Computed values

Calculations on BaSrMn$_2$O$_6$ (space group P$\bar{6}$m2) (-1.2% [1$\bar{1}$00] uniaxial strain) with PBE (remark: not the ground state; doubtful: the gap is so narrow that the bands may be inverted) yield a hole eff. mass (directional harmonic avg.) of 3.043 m₀.
Calculations on Cs$_4$HgP$_2$ (space group R$\bar{3}$m) with LDA yield a hole eff. mass (directional harmonic avg.) of 1.024 m₀.
Calculations on Zn$_2$STe (space group R3m) with GLLB-SC yield a hole eff. mass (directional harmonic avg.) of 0.253 m₀.
Calculations on cubic diamond (carbon) (-1.5% equibiaxial strain in (001)) with GFN1-xTB (tight binding) yield a hole eff. mass (directional harmonic avg.) of 0.412 m₀, an E$_{strain}$ of 9.670 meV atom⁻¹ and a half-trace of the in-plane stress tensor (compression negative) of -18.96 GPa. Measurements on C (diamond, Fd-3m) find a hole mass of 1.1 m_e (single crystal, 1e+16 carriers per cm³, 300 K, type IIb, p-type, optical).
With PBE+rVV10L, we obtain for Hf3GeO8 (space group C2/m) a hole eff. mass (directional harmonic avg.) of 1.986 m₀.
Calculations on AlGaN$_2$ (space group P3m1) with MS2 yield a hole eff. mass (directional harmonic avg.) of 0.637 m₀.
Calculations on ZB gallium monoarsenide (+1% equibiaxial strain in (110)) with TASK yield a hole eff. mass (directional harmonic avg.) of 0.149 m₀. Experiment gives unstrained GaAs (zincblende, F-43m) a hole mass of 0.45 m_e.
With PBEsol, we obtain for NbVS$_5$ (space group Pmn2$_1$) a hole eff. mass (directional harmonic avg.) of 1.136 m₀.
Calculations on Sn$_5$Ge$_3$O$_8$ (space group Cm) (at a pressure of 0.5 GPa) with r²SCAN+rVV10 yield a hole eff. mass (directional harmonic avg.) of 1.103 m₀.
With WC, we obtain for YInAlN$_3$ (space group P3m1) (-3% equibiaxial strain in (0001)) (remark: doubtful) a hole eff. mass (directional harmonic avg.) of 0.643 m₀.
With PBE, we obtain for HfTi$_3$O$_8$ (space group Pmm2) (remark: doubtful) a hole eff. mass (directional harmonic avg.) of 1.126 m₀.
With PBE, we obtain for alpha-manganous sulfate (+0.75% equibiaxial strain in (100)) a hole eff. mass (directional harmonic avg.) of 1.274 m₀, a largest atomic spin magnetic moment of 4.546 μ_B, an E$_{strain}$ of 0.138 meV atom⁻¹ and a half-trace of the in-plane stress tensor (compression negative) of 0.635 GPa. Experiment gives unstrained MnSO4 (orthorhombic, Cmcm) an ordered moment of 4.8 μB (for Mn, 4.2 K).